## Ti4C2BiAs in P-6m2
DFT (r2SCAN) results
Bader volume averaged over Ti sites: 9.6 Å³
Bader volume averaged over C sites: 14.4 Å³
Bader volume averaged over Bi sites: 27.9 Å³
Bader volume averaged over As sites: 21.5 Å³